Relaxed structures from a DFT study of the etch step (*Si)3SiCl + H2O(g) → (*Si)3Si(OH) + HCl(g) (H2O replacing Cl) on Si(111), with one Cl on each top Si atom

They can include metastable forms, forms that only their symmetry keeps from distorting, and reference structures, such as a clean host or a free molecule. Many lattices were held, and may come from another functional. Learned potentials proposed many of the starting structures, and made any amorphous part.

A slab (9 Cl, 11 H, 1 O and 54 Si atoms), relaxed in r2SCAN+rVV10 with the first 27 atoms held:
75
Lattice="11.531 0 0 -5.7655 9.9861 0 0 0 27.5" pbc="T T F"
H 1.921 1.11 6
H 5.765 1.11 6
H 9.609 1.11 6
H 0 4.439 6
H 3.843 4.439 6
H 7.687 4.439 6
H -1.922 7.767 6
H 1.921 7.767 6
H 5.765 7.767 6
Si 1.922 1.11 7.495
Si 5.765 1.11 7.495
Si 9.609 1.11 7.495
Si 0 4.438 7.495
Si 3.844 4.438 7.495
Si 7.687 4.438 7.495
Si -1.922 7.767 7.495
Si 1.922 7.767 7.495
Si 5.766 7.767 7.495
Si 0 0 8.28
Si 3.844 0 8.28
Si 7.687 0 8.28
Si -1.922 3.329 8.28
Si 1.922 3.329 8.28
Si 5.766 3.329 8.28
Si -3.844 6.657 8.28
Si 0 6.657 8.28
Si 3.844 6.657 8.28
Si 0 -0.001 10.626
Si 3.844 -0.001 10.627
Si 7.688 -0.001 10.627
Si -1.921 3.328 10.626
Si 1.923 3.328 10.627
Si 5.766 3.329 10.627
Si -3.843 6.656 10.627
Si 0.001 6.656 10.628
Si 3.844 6.656 10.627
Si 0.001 2.218 11.41
Si 3.845 2.218 11.411
Si 7.688 2.218 11.41
Si -1.921 5.546 11.413
Si 1.924 5.546 11.414
Si 5.766 5.547 11.413
Si -3.843 8.875 11.41
Si 0.001 8.876 11.412
Si 3.845 8.875 11.412
Si -0.001 2.219 13.763
Si 3.845 2.219 13.764
Si 7.691 2.22 13.762
Si -1.921 5.546 13.767
Si 1.924 5.546 13.768
Si 5.767 5.547 13.767
Si -3.845 8.875 13.763
Si 0.002 8.875 13.766
Si 3.844 8.875 13.765
Si 1.922 1.109 14.526
Si 5.769 1.109 14.528
Si 9.61 1.107 14.534
Si 0.002 4.437 14.536
Si 3.847 4.437 14.537
Si 7.689 4.437 14.537
Si -1.921 7.767 14.531
Si 1.924 7.765 14.537
Si 5.766 7.766 14.536
Cl 1.919 1.101 16.589
Cl 5.784 1.109 16.593
Cl 9.611 1.108 16.592
Cl 0.002 4.434 16.595
Cl 3.853 4.428 16.599
Cl 7.685 4.43 16.597
Cl -1.923 7.75 16.596
Cl 1.921 7.766 16.596
Cl 5.77 7.763 16.594
H -1.893 9.865 18.268
O 3.83 0.069 19.211
H 3.9 1.027 19.258

A slab (9 Cl, 11 H, 1 O and 54 Si atoms), relaxed in r2SCAN+rVV10 with the first 27 atoms held:
75
Lattice="11.531 0 0 -5.7655 9.9861 0 0 0 27.5" pbc="T T F"
H 1.921 1.11 6
H 5.765 1.11 6
H 9.609 1.11 6
H 0 4.439 6
H 3.843 4.439 6
H 7.687 4.439 6
H -1.922 7.767 6
H 1.921 7.767 6
H 5.765 7.767 6
Si 1.922 1.11 7.495
Si 5.765 1.11 7.495
Si 9.609 1.11 7.495
Si 0 4.438 7.495
Si 3.844 4.438 7.495
Si 7.687 4.438 7.495
Si -1.922 7.767 7.495
Si 1.922 7.767 7.495
Si 5.766 7.767 7.495
Si 0 0 8.28
Si 3.844 0 8.28
Si 7.687 0 8.28
Si -1.922 3.329 8.28
Si 1.922 3.329 8.28
Si 5.766 3.329 8.28
Si -3.844 6.657 8.28
Si 0 6.657 8.28
Si 3.844 6.657 8.28
Si 3.843 -0.001 10.627
Si -1.921 3.328 10.627
Si 1.922 3.328 10.627
Si 5.766 3.328 10.627
Si -3.844 6.657 10.627
Si -0.001 6.657 10.627
Si 3.844 6.657 10.627
Si -5.766 9.985 10.626
Si 1.922 9.985 10.627
Si 0.001 2.217 11.412
Si 3.845 2.218 11.411
Si 7.688 2.218 11.41
Si -1.922 5.546 11.412
Si 1.922 5.547 11.409
Si 5.766 5.546 11.411
Si -3.844 8.876 11.413
Si 0 8.877 11.413
Si 3.844 8.875 11.413
Si 0 2.218 13.765
Si 3.842 2.217 13.765
Si 7.689 2.217 13.763
Si -1.921 5.546 13.765
Si 1.919 5.549 13.761
Si 5.766 5.548 13.766
Si -3.844 8.875 13.767
Si 0 8.874 13.766
Si 3.843 8.876 13.766
Si 1.921 1.108 14.534
Si 5.766 1.108 14.531
Si 9.61 1.108 14.536
Si 0.001 4.436 14.535
Si 3.84 4.439 14.525
Si 7.688 4.436 14.531
Si -1.922 7.765 14.536
Si 1.922 7.766 14.536
Si 5.765 7.766 14.535
Cl 1.927 1.11 16.594
Cl 5.779 1.105 16.595
Cl 9.607 1.11 16.594
Cl 0.002 4.436 16.593
Cl 3.822 4.447 16.59
Cl 7.699 4.423 16.594
Cl -1.922 7.765 16.595
Cl 1.92 7.761 16.595
Cl 5.764 7.758 16.595
H 5.824 4.199 18.695
H 5.119 2.863 18.753
O 5.578 3.5 19.309

A slab (9 Cl, 11 H, 1 O and 54 Si atoms), relaxed in r2SCAN+rVV10 with the first 27 atoms held:
75
Lattice="11.531 0 0 -5.7655 9.9861 0 0 0 27.5" pbc="T T F"
H 1.921 1.11 6
H 5.765 1.11 6
H 9.609 1.11 6
H 0 4.439 6
H 3.843 4.439 6
H 7.687 4.439 6
H -1.922 7.767 6
H 1.921 7.767 6
H 5.765 7.767 6
Si 1.922 1.11 7.495
Si 5.765 1.11 7.495
Si 9.609 1.11 7.495
Si 0 4.438 7.495
Si 3.844 4.438 7.495
Si 7.687 4.438 7.495
Si -1.922 7.767 7.495
Si 1.922 7.767 7.495
Si 5.766 7.767 7.495
Si 0 0 8.28
Si 3.844 0 8.28
Si 7.687 0 8.28
Si -1.922 3.329 8.28
Si 1.922 3.329 8.28
Si 5.766 3.329 8.28
Si -3.844 6.657 8.28
Si 0 6.657 8.28
Si 3.844 6.657 8.28
Si 0 0 10.626
Si -1.921 3.33 10.627
Si 1.919 3.329 10.625
Si 5.766 3.328 10.623
Si -3.841 6.658 10.628
Si 0.004 6.655 10.634
Si 3.843 6.657 10.625
Si -1.922 9.983 10.626
Si 1.921 9.985 10.627
Si -0.001 2.218 11.413
Si 3.842 2.218 11.397
Si 7.688 2.218 11.406
Si -1.921 5.546 11.418
Si 1.93 5.543 11.421
Si 5.766 5.547 11.402
Si -3.845 8.876 11.416
Si 0.001 8.877 11.418
Si 3.845 8.876 11.411
Si 3.835 2.225 13.742
Si 5.755 5.545 13.75
Si -0.001 2.218 13.767
Si 7.688 2.219 13.758
Si -1.92 5.546 13.775
Si 1.932 5.541 13.779
Si -3.848 8.875 13.772
Si 0 8.875 13.775
Si 3.843 8.875 13.765
Si 1.925 1.11 14.53
Si 5.755 1.12 14.512
Si 9.607 1.108 14.531
Si 0.005 4.436 14.539
Si 7.677 4.441 14.518
Si -1.925 7.767 14.539
Si 1.923 7.764 14.537
Si 5.762 7.758 14.532
Si 3.849 4.429 14.564
O 3.815 4.437 16.222
Cl 1.947 1.139 16.592
Cl 9.597 1.109 16.592
Cl 5.715 1.199 16.583
Cl 0.028 4.437 16.6
Cl 7.613 4.433 16.587
Cl 5.744 7.725 16.593
Cl -1.925 7.768 16.599
Cl 1.93 7.752 16.597
H 4.502 3.933 16.679
H 2.918 5.051 17.89
Cl 2.756 5.129 19.167

A slab (9 Cl, 11 H, 1 O and 54 Si atoms), relaxed in r2SCAN+rVV10 with the first 27 atoms held:
75
Lattice="11.531 0 0 -5.7655 9.9861 0 0 0 27.5" pbc="T T F"
H 1.921 1.11 6
H 5.765 1.11 6
H 9.609 1.11 6
H 0 4.439 6
H 3.843 4.439 6
H 7.687 4.439 6
H -1.922 7.767 6
H 1.921 7.767 6
H 5.765 7.767 6
Si 1.922 1.11 7.495
Si 5.765 1.11 7.495
Si 9.609 1.11 7.495
Si 0 4.438 7.495
Si 3.844 4.438 7.495
Si 7.687 4.438 7.495
Si -1.922 7.767 7.495
Si 1.922 7.767 7.495
Si 5.766 7.767 7.495
Si 0 0 8.28
Si 3.844 0 8.28
Si 7.687 0 8.28
Si -1.922 3.329 8.28
Si 1.922 3.329 8.28
Si 5.766 3.329 8.28
Si -3.844 6.657 8.28
Si 0 6.657 8.28
Si 3.844 6.657 8.28
Si 0 0 10.626
Si 3.843 0.001 10.627
Si 7.687 0 10.627
Si -1.922 3.329 10.627
Si 1.922 3.329 10.627
Si 5.766 3.329 10.627
Si -3.844 6.658 10.627
Si 0 6.658 10.628
Si 3.844 6.657 10.627
Si 0 2.219 11.41
Si 3.844 2.22 11.413
Si 7.688 2.219 11.412
Si -1.922 5.547 11.413
Si 1.923 5.548 11.412
Si 5.767 5.547 11.411
Si -3.844 8.877 11.411
Si 0 8.878 11.411
Si 3.844 8.876 11.411
Si 0.001 2.22 13.763
Si 3.844 2.22 13.766
Si 7.687 2.22 13.765
Si -1.923 5.547 13.766
Si 1.923 5.545 13.766
Si 5.767 5.548 13.764
Si -3.842 8.878 13.764
Si -0.003 8.88 13.765
Si 3.847 8.878 13.764
Si 1.922 1.11 14.533
Si 5.766 1.111 14.537
Si 9.61 1.111 14.531
Si 0 4.438 14.534
Si 3.846 4.439 14.537
Si 7.688 4.438 14.538
Si -1.922 7.766 14.534
Si 1.922 7.768 14.522
Si 5.768 7.766 14.533
Cl 1.921 1.112 16.593
Cl 5.764 1.118 16.597
Cl 9.61 1.108 16.591
Cl 0.003 4.438 16.593
Cl 3.853 4.443 16.597
Cl 7.681 4.433 16.597
Cl -1.927 7.768 16.594
Cl 1.898 7.776 16.591
Cl 5.762 7.758 16.594
H 3.67 6.725 18.287
O 3.923 6.544 19.198
H 3.533 7.265 19.701

A slab (9 Cl, 11 H, 1 O and 54 Si atoms), relaxed in r2SCAN+rVV10 with the first 27 atoms held:
75
Lattice="11.531 0 0 -5.7655 9.9861 0 0 0 27.5" pbc="T T F"
H 1.921 1.11 6
H 5.765 1.11 6
H 9.609 1.11 6
H 0 4.439 6
H 3.843 4.439 6
H 7.687 4.439 6
H -1.922 7.767 6
H 1.921 7.767 6
H 5.765 7.767 6
Si 1.922 1.11 7.495
Si 5.765 1.11 7.495
Si 9.609 1.11 7.495
Si 0 4.438 7.495
Si 3.844 4.438 7.495
Si 7.687 4.438 7.495
Si -1.922 7.767 7.495
Si 1.922 7.767 7.495
Si 5.766 7.767 7.495
Si 0 0 8.28
Si 3.844 0 8.28
Si 7.687 0 8.28
Si -1.922 3.329 8.28
Si 1.922 3.329 8.28
Si 5.766 3.329 8.28
Si -3.844 6.657 8.28
Si 0 6.657 8.28
Si 3.844 6.657 8.28
Si 0 0 10.625
Si 3.844 0 10.627
Si 7.687 0 10.627
Si -1.922 3.328 10.627
Si 1.922 3.328 10.627
Si 5.767 3.329 10.627
Si -3.843 6.657 10.626
Si -0.001 6.658 10.628
Si 3.843 6.657 10.627
Si 0.001 2.218 11.41
Si 3.845 2.219 11.41
Si 7.688 2.218 11.414
Si -1.922 5.546 11.412
Si 1.923 5.547 11.412
Si 5.766 5.547 11.41
Si -3.843 8.876 11.41
Si 0.001 8.877 11.414
Si 3.844 8.876 11.412
Si -0.002 2.218 13.764
Si 3.845 2.216 13.763
Si 7.687 2.217 13.767
Si -1.924 5.547 13.766
Si 1.921 5.547 13.766
Si 5.768 5.547 13.763
Si -3.843 8.874 13.763
Si 0 8.876 13.767
Si 3.844 8.875 13.765
Si 1.922 1.108 14.528
Si 5.766 1.108 14.539
Si 9.609 1.107 14.536
Si -0.002 4.437 14.531
Si 3.846 4.436 14.526
Si 7.687 4.435 14.538
Si -1.922 7.765 14.535
Si 1.922 7.766 14.534
Si 5.766 7.765 14.534
Cl 1.924 1.097 16.591
Cl 5.76 1.114 16.598
Cl 9.614 1.108 16.594
Cl -0.007 4.435 16.594
Cl 3.865 4.426 16.594
Cl 7.682 4.433 16.597
Cl -1.925 7.765 16.594
Cl 1.922 7.762 16.595
Cl 5.764 7.758 16.593
H 1.961 3.29 18.236
O 1.88 3.276 19.195
H 2.219 4.131 19.473

A slab (8 Cl, 10 H, 1 O and 54 Si atoms), relaxed in r2SCAN+rVV10 with the first 27 atoms held:
73
Lattice="11.531 0 0 -5.7655 9.9861 0 0 0 27.5" pbc="T T F"
H 1.921 1.11 6
H 5.765 1.11 6
H 9.609 1.11 6
H 0 4.439 6
H 3.843 4.439 6
H 7.687 4.439 6
H -1.922 7.767 6
H 1.921 7.767 6
H 5.765 7.767 6
Si 1.922 1.11 7.495
Si 5.765 1.11 7.495
Si 9.609 1.11 7.495
Si 0 4.438 7.495
Si 3.844 4.438 7.495
Si 7.687 4.438 7.495
Si -1.922 7.767 7.495
Si 1.922 7.767 7.495
Si 5.766 7.767 7.495
Si 0 0 8.28
Si 3.844 0 8.28
Si 7.687 0 8.28
Si -1.922 3.329 8.28
Si 1.922 3.329 8.28
Si 5.766 3.329 8.28
Si -3.844 6.657 8.28
Si 0 6.657 8.28
Si 3.844 6.657 8.28
Si 0.003 0 10.626
Si 3.846 0.004 10.632
Si 7.688 0 10.628
Si -1.921 3.328 10.627
Si 1.924 3.326 10.625
Si 5.766 3.327 10.626
Si -3.843 6.657 10.628
Si -0.002 6.659 10.627
Si 3.846 6.657 10.623
Si 0.002 2.218 11.411
Si 3.846 2.224 11.423
Si 7.689 2.218 11.413
Si -1.922 5.546 11.415
Si 1.923 5.546 11.396
Si 5.767 5.545 11.407
Si -3.842 8.876 11.416
Si 0.003 8.877 11.419
Si 3.847 8.876 11.406
Si 1.928 5.538 13.741
Si 0.003 2.217 13.764
Si 3.847 2.234 13.782
Si 7.687 2.219 13.767
Si -1.925 5.543 13.77
Si 5.755 5.537 13.756
Si -3.841 8.879 13.772
Si 0.002 8.879 13.777
Si 3.848 8.875 13.759
Si 1.928 1.113 14.537
Si 5.766 1.112 14.541
Si 9.611 1.107 14.529
Si 0.006 4.44 14.523
Si 7.68 4.439 14.532
Si -1.92 7.763 14.536
Si 1.928 7.752 14.511
Si 5.768 7.754 14.518
Si 3.835 4.446 14.581
O 3.815 4.382 16.225
Cl 1.927 1.113 16.598
Cl 5.771 1.113 16.602
Cl 9.613 1.096 16.591
Cl 0.042 4.439 16.588
Cl 7.669 4.435 16.594
Cl 1.981 7.674 16.586
Cl 5.738 7.708 16.587
Cl -1.918 7.761 16.598
H 3.601 5.189 16.708

A slab (8 Cl, 10 H, 1 O and 54 Si atoms), relaxed in r2SCAN+rVV10 with the first 27 atoms held:
73
Lattice="11.531 0 0 -5.7655 9.9861 0 0 0 27.5" pbc="T T F"
H 1.921 1.11 6
H 5.765 1.11 6
H 9.609 1.11 6
H 0 4.439 6
H 3.843 4.439 6
H 7.687 4.439 6
H -1.922 7.767 6
H 1.921 7.767 6
H 5.765 7.767 6
Si 1.922 1.11 7.495
Si 5.765 1.11 7.495
Si 9.609 1.11 7.495
Si 0 4.438 7.495
Si 3.844 4.438 7.495
Si 7.687 4.438 7.495
Si -1.922 7.767 7.495
Si 1.922 7.767 7.495
Si 5.766 7.767 7.495
Si 0 0 8.28
Si 3.844 0 8.28
Si 7.687 0 8.28
Si -1.922 3.329 8.28
Si 1.922 3.329 8.28
Si 5.766 3.329 8.28
Si -3.844 6.657 8.28
Si 0 6.657 8.28
Si 3.844 6.657 8.28
Si 0.001 0 10.626
Si -1.921 3.33 10.627
Si 1.921 3.331 10.625
Si 5.766 3.329 10.623
Si -3.842 6.657 10.627
Si 0.005 6.655 10.633
Si 3.844 6.657 10.626
Si -1.921 9.984 10.626
Si 1.922 9.985 10.627
Si 0.001 2.219 11.411
Si 3.843 2.219 11.399
Si 7.689 2.218 11.407
Si -1.92 5.547 11.416
Si 1.93 5.545 11.424
Si 5.766 5.547 11.404
Si -3.843 8.876 11.413
Si 0.001 8.877 11.416
Si 3.846 8.876 11.411
Si 3.838 2.231 13.745
Si 0.001 2.22 13.764
Si 7.689 2.22 13.759
Si -1.919 5.546 13.773
Si 1.936 5.541 13.782
Si 5.752 5.543 13.752
Si -3.846 8.877 13.768
Si 0.003 8.876 13.773
Si 3.845 8.874 13.765
Si 1.927 1.112 14.525
Si 5.755 1.12 14.51
Si 9.61 1.109 14.529
Si 0.006 4.438 14.538
Si 7.678 4.443 14.516
Si -1.923 7.768 14.535
Si 1.925 7.764 14.538
Si 5.766 7.759 14.528
Si 3.848 4.431 14.582
O 3.785 4.461 16.226
Cl 1.94 1.13 16.589
Cl 9.603 1.115 16.592
Cl 5.721 1.188 16.583
Cl 0.005 4.433 16.598
Cl 7.618 4.436 16.587
Cl 5.757 7.74 16.591
Cl -1.922 7.769 16.597
Cl 1.927 7.769 16.599
H 4.46 3.976 16.716
